First-principles data

* Al3 C3 V2 W4 (C2/c): r²SCAN electronic DOS at the Fermi energy 0.65 per eV per atom